First-principles data

With MACE-MPA-0 (machine-learned potential), we obtain for Nb4AlSiC2 (P-6m2, no. 187) an atomic volume of 14.4 Å³/atom. Calculations on YMnCo4 (F-43m) with AM05 yield a density of states within about 0.4 eV of the Fermi energy of 1.110 states/eV per atom, a spin polarization near E_F of -65.98 % and a maximum spin magnetic moment on a single atom of 3.631 μ_B.